Calculated properties

* bare TiN(100), surface Ti atom (bonded to 5 N, and to O of the adsorbate; 0.5 Å above the adsorbate-free surface's top heavy atom) beside adsorbed atomic O, coverage 0.86 per nm²: r2SCAN+rVV10 (remark: a bond of the surface opens) shortest bond length Ti-N 2.19 Å, longest bond length Ti-N 2.64 Å, bond length Ti-O (to the adsorbate) 1.64 Å